DFT results

Within r2SCAN+rVV10, a surface O atom (bonded to 5 Al; 4.4 Å below the adsorbate-free surface's top heavy atom; one of 3 alike) beside reacted SiH2I2 (split into SiH (on O), H (on Al) and 2 × I (on Al)) on clean α-Al2O3(0001) slab (coverage = 0.73/nm2) (remark: other products may be lower) is found to have a length of the shortest oxygen–aluminum bond of 1.95 Å and a longest O–Al bond length of 2.11 Å.